Calculated properties

- Na2Mn3Cl8 (R-3m): HSE06 calculated bandgap energy 5.1 eV
- Hg₄AsCl₄ (C2/m): HSE06 calculated bandgap energy 0.9 eV
- Fe₃PdB₂ (Fmm2): r²SCAN calculated bandgap energy 0.0 eV
- BeBCN₃ (P2₁): r²SCAN calculated bandgap energy 2.1 eV
- Na₂Zn(SeO₄)₂·2H₂O (P1̄): HSE06 calculated bandgap energy 5.5 eV
- β-BaCu₂S₂: an optimally tuned hybrid with spin-orbit coupling calculated bandgap energy 1.6 eV; vs experiment: BaCu2S2 (α, Pnma): band gap 2.3 eV
- Cs₃TlTeS (Pmn2₁): HSE06 calculated bandgap energy 2.1 eV
- CuInGeSe4 (I-4): HSE06 calculated bandgap energy 1.7 eV; vs experiment: CuInGeSe4 (tetragonal): band gap 1.26 eV
- SmVO4 (I41/amd): HSE06 (remark: 4f levels left out) calculated bandgap energy 4.5 eV
- LiSnP (R3̄m): rev-vdW-DF2 calculated bandgap energy 0.0 eV
- CaMnTc2O6 (R3): HSE06 calculated bandgap energy 2.8 eV
- IrSBr (C2/m): HSE06 calculated bandgap energy 1.8 eV
- rubidium lanthanum tungstate (P4/nnc): HSE06 calculated bandgap energy 6.1 eV
- Rb₃Cu₂Ti₂Cl₁₃ (Pmm2): HSE06 calculated bandgap energy 1.2 eV
- L10 CrPd (P4/mmm): GGA-PBE calculated bandgap energy 0.0 eV
- thorium disulfide (P6₃mc): HSE06 calculated bandgap energy 3.6 eV
- CsBaCoFeO4 (C2/m): r²SCAN calculated bandgap energy 0.9 eV
- K₂CoH₇ (P3m1): GGA-PBE calculated bandgap energy 2.7 eV
- ScAu₂ (I4/mmm): GGA-PBE calculated bandgap energy 0.0 eV
- CsLaNb₂O₇ (P4/mmm): r²SCAN calculated bandgap energy 2.1 eV
- Rb6AuO2I (Fm-3m): HSE06 calculated bandgap energy 1.7 eV
- SrBi₂Te₄ (R3̄m): HSE06 calculated bandgap energy 1.1 eV
- bismuth selenoiodide (P3m1): an optimally tuned hybrid with spin-orbit coupling calculated bandgap energy 0.7 eV; vs experiment: BiSeI (SbSI type, Pnma): band gap 1.32 eV
- CsMnScSe₃ (Cmcm): HSE06 calculated bandgap energy 2.6 eV
- MoSi₃N₄F₄ (P3̄): r2SCAN+rVV10 calculated bandgap energy 1.9 eV
- PbSiSe₃ (P2₁/c): r2SCAN+rVV10 calculated bandgap energy 1.8 eV
- Cs2Hg3Te2Se2 (Iba2): GGA-PBE calculated bandgap energy 1.1 eV
- MnNi₈Sb (I4₁/a): GGA-PBE calculated bandgap energy 0.0 eV
- LaAuSn (P-62m): r²SCAN calculated bandgap energy 0.0 eV
- lead hydroxide (Pna2₁): r2SCAN+rVV10 calculated bandgap energy 4.0 eV
- Tl₂PbHfS₄ (C2/c): HSE06 calculated bandgap energy 1.4 eV
- barium carbonate (R3m), ISPIN = 1: r²SCAN calculated bandgap energy 5.2 eV